Calculated properties

Formula, Space group, Functional, Mean Bader basin volume (Pr) [Å³], Mean Bader basin volume (Pd) [Å³], Mean Bader basin volume (Al) [Å³]
PrPd2Al, Pnma, r²SCAN, 20.3, 24.3, 9.6